Calculations on a cyclo[CH2CH2CH2CH2CH2] ring adsorbed on the Si-terminated TiSi2(111) surface (C54 structure) with rev-vdW-DF2 yield a longest C-C bond length within the adsorbate of 1.55 Å.
Calculations on a defect pair of F replacing O and a Mg monovacancy in MgO (charge -1, atom: Mg with 5 O at 2.02 to 2.14 Å and 1 F at 2.18 Å, 2.2 Å from the defect) with HSE06 ΔSCF on r2SCAN geometries (remark: such values missed their lab check, which had only other elements; the frozen core may make Mg's shifts 10 to 20% too large) yield a core-level Mg 2p binding-energy shift (relative to the perfect crystal) of 0.01 eV.
Calculations on a F interstitial defect in monoclinic HfO2 (total spin moment of 1 μB in the 0 charge state and 0 μB in the -1 charge state, with a metastable structure in the -1 charge state) with HISS yield a mass-weighted displacement ΔQ between the charge states (0/-1) of 4.22 amu^½ Å and a largest displacement of an atom between the charge states (0/-1) of 0.31 Å.
With B2GP-PLYP-D3(BJ)//ωB97X-D3(BJ), we obtain for the reaction PbO2(g) + e⁻ → PbO⁺(g) + O⁻(g) + e⁻ (remark: not checked against measurements) a thermochemical threshold energy at 0 K of 9.55 eV.
With DFT (r2SCAN), we obtain for Y-doped polar orthorhombic ZrO2 (Pca2₁) with Y on 6.25% of cation sites and charge-compensating vacancies on 1.56% of O sites (biaxially strained (+1%) (001) film, single Zr30Y2O63 SQS, coherent polarization reversal by exchange of the polar and nonpolar spacer layers) (remark: not checked against measurements) a switching barrier of 28.3 meV per formula unit, an energy of the reversed state relative to the start, with the dopants left in place of 12.3 meV per formula unit and a spontaneous polarization (half the charge switched along c) of 41.9 μC/cm².
With rev-vdW-DF2, we obtain for the SiH2Cl2 adsorbate on the Si termination of TiSi(210) (axis convention b < c < a) (remark: this method missed its lab check on binding energies) a harmonic free energy of adsorption at 10 Pa (200 °C) of -0.24 eV, a harmonic free energy of adsorption at 10 Pa (300 °C) of 0.02 eV and a harmonic free energy of adsorption at 10 Pa (400 °C) of 0.27 eV.
With r2SCAN+rVV10, we obtain for SiMe3F adsorbed on bare Mo(110) (coverage 0.89 per nm², intact) (remark: at best metastable, as a reacted form is lower in r2SCAN+rVV10) a net Bader charge on the adsorbate of -0.07 e and a work function change on adsorption of -1.01 eV.
Calculations on gaseous MoEtCl (name: chloro(ethyl)molybdenum) with ωB97X-D3(BJ) yield a zero-point energy of 1.768 eV.